At the DFT-PBEsol level, triclinic Cd<sub>2</sub>Mg<sub>3</sub>ZnS<sub>6</sub> (space group P1, triclinic) shows a transverse wave speed c<sub>T</sub> in a polycrystalline solid of 2.409 km s⁻¹ and a Debye characteristic temperature from elastic data of 285.3 K.
At the PET-OMAD-S (machine-learned potential) level, rhombohedral PdCu (space group R-3m, rhombohedral) shows a transverse wave speed c<sub>T</sub> in a polycrystalline solid of 2.417 km s⁻¹ and a Debye characteristic temperature from elastic data of 342.5 K.
According to PET-MAD-S 1.6 (machine-learned potential), trigonal NaLiZrF<sub>6</sub> (space group P312, trigonal) has a transverse wave speed c<sub>T</sub> in a polycrystalline solid of 2.859 km s⁻¹ and a Debye characteristic temperature from elastic data of 410.0 K.
At the EAM (force field) level, TiNiPt3 (space group Cm) shows a transverse wave speed c<sub>T</sub> in a polycrystalline solid of 1.975 km s⁻¹ and a Debye characteristic temperature from elastic data of 272.5 K.
According to PET-OMAD-S (machine-learned potential), tetragonal Cs<sub>4</sub>Ba<sub>3</sub>SrBi<sub>4</sub> (space group I-42m, tetragonal) has a transverse wave speed c<sub>T</sub> in a polycrystalline solid of 1.046 km s⁻¹ and a Debye characteristic temperature from elastic data of 93.04 K.
At the MACE-MPA-0 (machine-learned potential) level, triclinic AgAlGeSeS<sub>3</sub> (space group P1, triclinic) shows a transverse wave speed c<sub>T</sub> in a polycrystalline solid of 2.067 km s⁻¹ and a Debye characteristic temperature from elastic data of 239.4 K.
According to DFT-PBEsol, orthorhombic InAl<sub>2</sub>P<sub>2</sub>As (space group Imm2, orthorhombic) has a transverse wave speed c<sub>T</sub> in a polycrystalline solid of 3.219 km s⁻¹ and a Debye characteristic temperature from elastic data of 377.0 K.
At the PET-OMat-S (machine-learned potential) level, orthorhombic Zr<sub>3</sub>Ru<sub>6</sub>SnGe<sub>2</sub> (space group Immm, orthorhombic) shows a transverse wave speed c<sub>T</sub> in a polycrystalline solid of 3.143 km s⁻¹ and a Debye characteristic temperature from elastic data of 414.4 K.
According to DFT-PBEsol, orthorhombic Ga<sub>4</sub>PAsSb<sub>2</sub> (space group Pmm2, orthorhombic) has a transverse wave speed c<sub>T</sub> in a polycrystalline solid of 2.654 km s⁻¹ and a Debye characteristic temperature from elastic data of 300.9 K.
According to DFT (LDA), cubic Sc<sub>4</sub>SbAs<sub>3</sub> (space group Pm-3m, cubic) has a transverse wave speed c<sub>T</sub> in a polycrystalline solid of 3.159 km s⁻¹ and a Debye characteristic temperature from elastic data of 382.5 K.
At the DFT-PBEsol level, orthorhombic Ca<sub>2</sub>MgSbAs (space group Cmc2<sub>1</sub>, orthorhombic) shows a transverse wave speed c<sub>T</sub> in a polycrystalline solid of 2.755 km s⁻¹ and a Debye characteristic temperature from elastic data of 305.3 K.
At the DFT-r2SCAN level, rhombohedral MgTe (space group R3m, rhombohedral) shows a transverse wave speed c<sub>T</sub> in a polycrystalline solid of 1.904 km s⁻¹ and a Debye characteristic temperature from elastic data of 197.0 K.
At the DFT-PBEsol level, orthorhombic Hf<sub>2</sub>SnSiO<sub>8</sub> (space group Cmm2, orthorhombic) shows a transverse wave speed c<sub>T</sub> in a polycrystalline solid of 3.811 km s⁻¹ and a Debye characteristic temperature from elastic data of 566.0 K.
At the DFT-PBEsol level, tetragonal Ni<sub>8</sub>Sn (space group I4/mmm, tetragonal) shows a transverse wave speed c<sub>T</sub> in a polycrystalline solid of 2.947 km s⁻¹ and a Debye characteristic temperature from elastic data of 438.4 K.
According to DFT-r2SCAN, orthorhombic Be<sub>2</sub>Cd<sub>2</sub>SeTe<sub>3</sub> (space group Fmm2, orthorhombic) has a transverse wave speed c<sub>T</sub> in a polycrystalline solid of 2.091 km s⁻¹ and a Debye characteristic temperature from elastic data of 232.1 K.
At the DFT-PBEsol level, orthorhombic Y<sub>2</sub>PdAg (space group Amm2, orthorhombic) shows a transverse wave speed c<sub>T</sub> in a polycrystalline solid of 1.888 km s⁻¹ and a Debye characteristic temperature from elastic data of 223.7 K.
At the PET-MAD-S 1.6 (machine-learned potential) level, triclinic Zn<sub>4</sub>SiGe<sub>3</sub>N<sub>8</sub> (space group P1, triclinic) shows a transverse wave speed c<sub>T</sub> in a polycrystalline solid of 4.305 km s⁻¹ and a Debye characteristic temperature from elastic data of 639.0 K.
At the DFT-PBEsol level, orthorhombic BaCaCdP<sub>2</sub> (space group Cmc2<sub>1</sub>, orthorhombic) shows a transverse wave speed c<sub>T</sub> in a polycrystalline solid of 2.651 km s⁻¹ and a Debye characteristic temperature from elastic data of 297.0 K.
At the DFT-PBEsol level, orthorhombic Ti<sub>3</sub>Fe (space group Immm, orthorhombic) shows a transverse wave speed c<sub>T</sub> in a polycrystalline solid of 3.462 km s⁻¹ and a Debye characteristic temperature from elastic data of 473.3 K.
According to DFT-PBEsol, V8NiPd (space group Cmmm) has a transverse wave speed c<sub>T</sub> in a polycrystalline solid of 2.154 km s⁻¹ and a Debye characteristic temperature from elastic data of 310.4 K.
According to DFT (LDA), monoclinic Cs<sub>2</sub>Na<sub>3</sub>LiSbAs (space group Pm, monoclinic) has a transverse wave speed c<sub>T</sub> in a polycrystalline solid of 1.474 km s⁻¹ and a Debye characteristic temperature from elastic data of 154.7 K.
According to DFT-PBEsol, monoclinic Zn<sub>2</sub>Sn<sub>2</sub>S<sub>3</sub>Se (space group Cm, monoclinic) has a transverse wave speed c<sub>T</sub> in a polycrystalline solid of 1.440 km s⁻¹ and a Debye characteristic temperature from elastic data of 164.9 K.
According to PBEsol+U, orthorhombic Fr<sub>2</sub>CuAgO<sub>4</sub> (space group Amm2, orthorhombic) has a transverse wave speed c<sub>T</sub> in a polycrystalline solid of 1.335 km s⁻¹ and a Debye characteristic temperature from elastic data of 155.6 K.
According to DFT-r2SCAN, Y3Fe2Cd (space group P4/mmm) (remark: doubtful: it relaxed to a cell whose proportions differ from the given one's by over 8%) has a transverse wave speed c<sub>T</sub> in a polycrystalline solid of 2.301 km s⁻¹ and a Debye characteristic temperature from elastic data of 268.7 K.